Simulation summary

r2SCAN predicts that AlSnF$_5$ (space group Immm, #71) has a density of states effective mass for electrons of 1.4 m0, an effective DOS N$_c$ (T = 300 K) of 3.9e+19 per cm³, an energy separation to the next conduction band of 1.66 eV, a hole effective mass of 3.0 m0, an effective hole mass for density of states calculations of 13 m0 and an effective density of states in the valence band at 300 K of 1.2e+21 per cm³.

r2SCAN predicts that Ag$_4$BeF$_6$ (space group Cc, #9) has an enthalpy of formation of -1.8 eV per atom.